DFT results

When IBr(g) + e⁻ → I(g) + Br⁻(g) is calculated with B2GP-PLYP-D3(BJ)//ωB97X-D3(BJ) (remark: not checked against measurements), the thermochemical threshold at 0 K is -1.59 eV.
When a free-standing wurtzite (P6_3mc) AlN(0001) slab with 2 cation layers (2×2 cell, with 1 × (N³⁻ added on the positive face and N³⁻ taken off on the negative face) per 33 Å² cell, faces named by its polarization as cut) is calculated with r2SCAN+rVV10 (remark: not checked against measurements; the film left that phase as it relaxed, and what it became depends on the search; the phase may yet survive in DFT), the mean cation–anion bond length in cation layer 1 (numbered from the positively polarized face) is 1.901 Å and the mean cation–anion bond length in cation layer 2 (numbered from the positively polarized face) is 1.830 Å.
We ran optB88-vdW//rev-vdW-DF2 on the elementary step *Al(Me-amd)I2 → *Al(Me-amd)I + *I on Al₃Sc(111) (Al/Sc-terminated) (Me-amd: N,N'-dimethylacetamidinate) (remark: the same calculation in rev-vdW-DF2 missed its lab check; an adsorbate has partly split) and found that its forward activation barrier from the adsorbed reactant is 0.07 eV.
When an O atom (bonded to 1 In and 3 Zn; 3.54 Å from the defect) at an O vacancy holding one H (charge +1; as H on metal; the missing O was bonded to 4 Zn; nearest metals Zn at 2.0 Å, Zn at 2.1 Å, Zn at 2.2 Å, Zn at 2.6 Å and Zn at 3.6 Å) in In-Zn-O in the amorphous phase (In:Zn at. ratio 1:5) is calculated with LAK on r2SCAN geometries (remark: such values missed their lab check; a learned potential made the glass; includes a lasting rearrangement of the glass), the C_Q (e²qQ/h) of ¹⁷O is 3.41 MHz.
When the electron-induced dipolar dissociation of gaseous B(SiH₃)₂ into B(SiH₃)⁺ and SiH₃⁻ is calculated with r2SCAN-D4//ωB97X-D3(BJ) (remark: not checked against measurements), the thermochemical threshold at 0 K is 10.26 eV.
We ran transition-state theory on rev-vdW-DF2//r2SCAN+rVV10 on the reaction [C2H3O2]* + Mo(PhEt)2 → [C2H3O2]Mo(PhEt)* + PhEt (Mo(PhEt)2 = bis(ethylbenzene)molybdenum) at a full inhibitor layer of acetic acid (bound by AcOH + OH* → C2H3O2* + H2O; 3.4 per nm²), less one molecule per cell, on OH-terminated amorphous SiO₂ (4.1 OH nm⁻²) (A = 1.45 nm², P = 10 Pa) (remark: not checked against measurements; from a constrained structure, not a true saddle; one patch of a glass that a learned potential made; the constraint may raise the top; the products lie above the transition state; the slab has a lower form; with estimated vibrations) and found that its lg of the reactive collision probability at the surface at 250 °C is -17.7.
We ran HSE06 on r2SCAN geometries on an O atom (bonded to 1 In, 1 Ga and 1 Zn at 1.88 to 2.07 Å) in a-In–Ga–Zn–O with cation ratio In:Ga:Zn = 2:2:1 (quenched structure 3, no defects) (remark: such values missed their lab check; a learned potential made the glass) and found that its C_Q (e²qQ/h) of ¹⁷O is 5.90 MHz.
We ran HSE06 on a complex of nitrogen at the oxygen position and an oxygen vacancy (N(O)–V(O)) in InGaZnO₄ in P2/m (cation-ordered cell, minimum-energy defect configuration for every charge state) (remark: the pair may not be bound; the supercell may bias an open shell's anisotropy; not checked against measurements) and found that its linear strain dependence of the formation energy under in-plane biaxial tension on (001), defect charge +2, Fermi level pinned at the valence band edge is 80 meV/% and its strain coefficient of the formation energy for uniaxial stress along [100], tension positive, charge state q = +2, E_F = VBM is 10 meV/%.
We ran DD-PBE0 on HSE06 geometries on germanium at the silicon position (Ge(Si)) in β-Si₃N₄ (charge -1, spin 1/2, about Cs symmetry, nucleus: Si with 4 N at 1.70 to 1.75 Å, 3.15 Å from the atom with the most spin) (remark: this charge is never the stable one) and found that its ∫(ρ↑ − ρ↓) dV over the atom's Voronoi cell is 0.008 electrons.
We ran LAK ΔSCF on r2SCAN geometries on a Hf atom (bonded to 7 O at 2.04 to 2.27 Å; bonded to the added O; 3.2 Å into the amorphous HfO2 from the electrode's outer plane) at interstitial O (1.5 Å into the amorphous HfO2 from the electrode's outer plane) in a stack of TiN(001)/amorphous HfO₂/TiN(001) with an excess of 5.2 O atoms nm⁻² (remark: atoms' shifts narrowly missed their lab check; one small model of the interface; the stack has a lower, rebuilt form; includes a wider rearrangement of the stack; atoms move off their sites; the shift's zero is unsure by a few tenths of an eV; the frozen core made Hf's shifts 21% too large in test molecules) and found that its Hf 4f binding energy shift with respect to the average in defect-free amorphous HfO₂ at 3–5.5 Å from the metal is -0.26 eV.
When the reaction Mo(Cp)* + O* → Mo* + cyclo[CH(O)CHCHCHCH]* on Mo(110) is calculated with harmonic transition-state theory on r2SCAN+rVV10//rev-vdW-DF2 (remark: the same calculation in rev-vdW-DF2 missed its lab check on barriers; the saddle has no imaginary mode on a rigid slab; the saddle is only one stage's, and another may be higher; a lower path, on which other bonds change too, may exist; the barrier may be far too high, as the path may not begin at the reactant's lowest pose; DFT didn't follow the whole path), the 200 °C forward rate constant per site at unit coverages, log10(k/s⁻¹) is -13.7, the 300 °C forward rate constant per site at unit coverages, log10(k/s⁻¹) is -9.2, the 400 °C forward rate constant per site at unit coverages, log10(k/s⁻¹) is -6.1 and the log10 k_b (s⁻¹ per site, unit coverages) at 300 °C is 6.4.
When the band of the antisymmetric deformation of CH3 bonded to N (4 modes per cell) at the reacting site after the step SiMe3(NMe2) → SiMe3* + NMe2* on p(2×2) buckled-dimer reconstruction of clean Si(100) (A_cell = 1.2 nm²) is calculated with r2SCAN+rVV10 (remark: not checked against measurements; this method's intensities are noisy on Si and Ge, and weak ones by twofold or more; the product may have lower forms), the per-cell infrared absorption intensity for light polarized normal to the surface is 9.3 km/mol.
We ran HSE06 + transition-state theory with r2SCAN prefactors on interstitial H in amorphous In-Ga-Zn oxide (In:Ga:Zn = 5:1:6) (162-atom sample no. 3) (remark: a learned potential made the glass; the activation energy is too high, to judge by measurements) and found that its log10 diffusion coefficient (cm²/s) of the defect with charge +1 at T = 100 °C is -18.2, its log10 diffusion coefficient (cm²/s) of the defect with charge +1 at T = 200 °C is -14.5, its log10 diffusion coefficient (cm²/s) of the defect with charge +1 at T = 300 °C is -12.2 and its log10 diffusion coefficient (cm²/s) of the defect with charge +1 at T = 400 °C is -10.6.
When a Ga atom (bonded to 4 O; 3.38 Å from the defect) at an O vacancy holding two H (charge 0; as two H on metals; the missing O was bonded to 1 In, 2 Ga and 1 Zn; nearest metals Ga at 1.8 Å, Ga at 2.1 Å, In at 2.1 Å, Zn at 2.6 Å and Zn at 3.6 Å) in amorphous In-Ga-Zn oxide (In:Ga:Zn = 1:2:1) is calculated with r2SCAN (remark: such values missed their lab check; a learned potential made the glass), the ⁷¹Ga NMR quadrupolar coupling parameter C_Q is -8.2 MHz and the EFG asymmetry parameter η is 0.56.
When an O atom (bonded to 4 Ga at 1.89 to 2.10 Å) in In-Ga-O in the amorphous phase (In:Ga at. ratio 1:5) (quenched structure 1, no defects) is calculated with LAK on r2SCAN geometries (remark: such values missed their lab check; a learned potential made the glass), the C_Q (e²qQ/h) of ¹⁷O is -3.07 MHz.
We ran r2SCAN+rVV10 on one Mo atom on a perfect InSe monolayer without a substrate (remark: this method missed its lab check; the top is a crossing of two electronic states; the highest hop lies on one face, not in the crossing) and found that its transition-state energy relative to the isolated atom, for passage through the sheet is -0.65 eV and its energy change on moving one Mo atom from the bulk to the transition state for crossing the sheet is 5.34 eV.
We ran r2SCAN-D4//ωB97X-D3(BJ) on gaseous SiH2(NsBu2) (name: (di-sec-butylamido)dihydridosilicon) (remark: not checked against measurements) and found that its vertical IE is 6.66 eV, its adiabatic ionization energy is 6.04 eV, its vertical electron affinity EA_v is 0.23 eV, its EA_adiab is 1.04 eV and its negative-ion vertical detachment energy is 1.77 eV.
When gaseous Hf(iPr)Cl3 (name: trichloro(isopropyl)hafnium) is calculated with r2SCAN-D4//ωB97X-D3(BJ) (remark: not checked against measurements), the vertical IE is 9.09 eV, the adiabatic ionization energy is 8.30 eV, the vertical electron affinity EA_v is 0.28 eV, the EA_adiab is 0.75 eV and the negative-ion vertical detachment energy is 1.83 eV.
When the gas-phase dissociative ionization e⁻ + GeHBr2 → GeBr2⁺ + H + 2 e⁻ is calculated with CCSD(T)//ωB97X-D3(BJ) (remark: not checked against measurements), the thermochemical threshold at 0 K is 11.02 eV.
We ran r2SCAN with HSE06 band edges on Mg on Al's site in ScAl7N8 in Cm (an ordered alloy, on the 2a site with 4 N neighbours at a mean 1.91 Å) (remark: a further charge may be stable; this method missed its lab check) and found that its most positive stable charge state is 0.00 e and its lowest stable net charge is -1 e.
When one Sn atom on free-standing monolayer h-BN with a 21.8° tilt boundary of pentagons and heptagons, with B-B bonds (where it lands from below) is calculated with r2SCAN+rVV10 (remark: this method missed its lab check), the atom height above the monolayer mid-plane is -2.57 Å.
When a shorted TiN/BaTiO₃/TiN ferroelectric capacitor (tetragonal P4mm film, all layers (001)-oriented) (16 cation planes thick, ending in TiO2 below and BaO above, rock-salt TiN strained to fit the film, abrupt single-domain model, polarized away from the top interface) is calculated with r2SCAN+rVV10 (remark: not checked against measurements; the electrode is strained by up to 6.1%; carriers spilled into the film in r2SCAN+rVV10, so barriers and fields reflect a pinned band edge, not the interface), the normal component of the zero-field polarisation for the structure at the film's mid-thickness is 34.0 μC cm⁻².
We ran ωB97M-V//ωB97X-D3(BJ) on gaseous BMeF⁻ (anion of: fluoro(methyl)boron) and found that its multiplicity of the electronic ground state is 1.
We ran B2GP-PLYP-D3(BJ)//ωB97X-D3(BJ) on gaseous IrCp(CO)(NH3) (name: ammine(carbonyl)(cyclopentadienyl)iridium) (remark: not checked against measurements) and found that its vertical IE is 6.29 eV, its adiabatic ionization energy is 6.16 eV, its AEA (anion consists of loosely bound fragments) is 0.40 eV and its anion vertical detachment energy (anion consists of loosely bound fragments) is 2.19 eV.
When the palladium–vacancy pair (Pd(Al)–V(Al)) in Al (lowest-energy state along the hop path) is calculated with PBEsol (remark: a rival form or path lies close; this method missed its lab check), the relaxation volume ΔV_rel is -10.7 Å3.
When a vacancy of Li at the 180° domain wall on (11-20) in R3c LiTaO3 (wall of Y type, charge -1, defect at (0.25, 0.25, 0.25) in the non-polar parent phase's rhombohedral cell, coverage of one defect per 81 Å² of wall) is calculated with r2SCAN+rVV10 (remark: not checked against measurements; uncorrected for its images' field, which can attract the wall), the migration barrier for the domain-wall step through the defect, easier direction is 0.084 eV, the ΔE‡ of the domain-wall step through the defect, harder direction is 0.110 eV, the overall energy barrier for the domain wall to pass the defect, easier direction is 0.195 eV and the overall energy barrier for the domain wall to pass the defect, harder direction is 0.195 eV.
We ran HSE06 on r2SCAN geometries on 4H-SiC (P63mc) with Te on 2.78% of the Si sites (1.3×10²¹ cm⁻³) (periodic array of neutral dopants, site beside 4 C (quasi-cubic), at the undoped r2SCAN lattice, site symmetry m, no spin-orbit coupling) (remark: not checked against measurements; another form is close in energy, and other methods may prefer it) and found that its calculated mean energy of the Te p level in the gap (above the valence band edge) is 2.07 eV, its calculated bottom of the Te p level in the gap (above the valence band edge) is 1.92 eV, its calculated top of the Te p level in the gap (above the valence band edge) is 2.21 eV, its occupation of the Te p level between the VBM and CBM is 100 % and its share on Te of the Te p level in the gap is 33 %.
We ran B2GP-PLYP-D3(BJ)//ωB97X-D3(BJ) on the gas-phase dissociative electron attachment e⁻ + InMe2(PH3) → InMe(PH3) + CH3⁻ (remark: not checked against measurements) and found that its thermochemical threshold at 0 K is 1.13 eV.
When an ordered monolayer of the sulfonic acid C4H10O3S (R-SO3H → RSO3* + ½ H2, R = butyl) on pristine Co(0001) is calculated with optB88-vdW on rev-vdW-DF2 geometries (remark: this kind of calculation missed its lab check), the SAM packing density with the lowest energy per adsorbate (3.17 vs 3.81 vs 4.76) is 4.76 molecules/nm².
We ran r2SCAN+rVV10 on an O atom (bonded to Mo) of gaseous tetrachlorooxomolybdenum (MoOCl4) (molecule in vacuo) and found that its bond distance R(O–Mo) is 1.65 Å.
We ran HSE06 on r2SCAN+rVV10 geometries on rock salt GaN with Ca on 12.5% of the cation sites and Ti on 12.5% of the cation sites (stress-free, one quasi-random Ga36Ca6Ti6N48 cell) (remark: not checked against measurements) and found that its valence band offset relative to the wurtzite phase (anion-aligned) is -0.23 eV and its conduction band edge position relative to the wurtzite conduction band edge, aligned at the anions is 0.25 eV.
When cyclo[CH(SiH₂)CHCHCHCH](ads) on CoSi(100), Co/Si-terminated is calculated with RPBE//rev-vdW-DF2 (remark: the same calculation in rev-vdW-DF2 missed its lab check), the formation energy relative to SiH₄(g), CH₄(g) and H₂(g) is 5.62 eV.